DFT results

The (01-12) surface of IrSn4 [P3121] was studied in r²SCAN, where its surface energy equals 0.8 J/m2.

Within r2SCAN+rVV10, the (201) surface of thallium tungstate (Tl2WO4) [#19] (remark: perhaps lowered by a distortion) is found to have a surface energy of 0.3 J/m2.

The (10-1) surface of TaPr2LiO6 [#14] was studied in r²SCAN, where its surface energy equals 1.1 J/m2.

The (101) surface of SnInScBa2O3 [#129] was studied in r²SCAN, where its surface energy equals 0.6 J/m2.

The (10-1) surface of K2SbOF5 [#11] was studied in r²SCAN, where its surface energy equals 0.2 J/m2.

The (010) surface of VNiPt [Cmcm] was studied in r²SCAN, where its surface energy equals 2.3 J/m2.

Within r2SCAN+rVV10, the (111) surface of BaNiO2 [Cmcm] (no spin) is found to have a surface energy of 0.9 J/m2.

Within r2SCAN+U+rVV10, the (100) surface of TiO(NO3)2 [I212121] (remark: perhaps lowered by a distortion) is found to have a surface energy of 0.3 J/m2.

The (010) surface of ZnLi2Na2TeO6 [#12] was studied in r²SCAN, where its surface energy equals 0.5 J/m2.

Within r²SCAN, the (310) surface of V3Bi2K3O12 [#15] is found to have a surface energy of 0.5 J/m2.

Within r²SCAN, the (001) surface of Sn2In2Cu [#100] is found to have a surface energy of 0.5 J/m2.

Within r2SCAN+rVV10, the (110) surface of InBe2CuTe4 [#121] is found to have a surface energy of 0.5 J/m2.

Within r²SCAN, the (010) surface of MgCa3Ba4Na2B6N12 [#12] (remark: may be polar) is found to have a surface energy of 1.2 J/m2.

The (010) surface of AlCdMg2LiS5 [#9] was studied in r2SCAN+rVV10, where its surface energy equals 0.7 J/m2.

The (100) surface of In5Ru8Hf5 [#65] was studied in r²SCAN, where its surface energy equals 0.6 J/m2.

The (310) surface of Hg4Rh [#229] was studied in r2SCAN+rVV10, where its surface energy equals 0.9 J/m2.

The (111) surface of AlRuFeTa [#216] (spin polarisation off) was studied in r²SCAN (remark: may be polar), where its surface energy equals 3.6 J/m2.

Within r²SCAN, the (331) surface of AlGaNi [#216] (spin polarisation off) is found to have a surface energy of 1.5 J/m2.

The (151) surface of Sn6NiPr2 [#65] (spin polarisation off) was studied in r²SCAN, where its surface energy equals 0.8 J/m2.

Within r²SCAN, the (010) surface of aluminum titanate (Al2TiO5) [#9] is found to have a surface energy of 2.0 J/m2.

The (111) surface of pyrochlore La2Hf2O7 [Fd-3m] was studied in r²SCAN (remark: may be polar), where its surface energy equals 1.6 J/m2.

Within r²SCAN, the (152) surface of Al2Ga3Zn5As5S5 [#25] is found to have a surface energy of 0.6 J/m2.

The (0001) surface of hafnium molybdate (HfMo2O8) [#163] was studied in r2SCAN+rVV10, where its surface energy equals 0.2 J/m2.

The (001) surface of Zr5Ge3Te [#41] was studied in r²SCAN, where its surface energy equals 1.0 J/m2.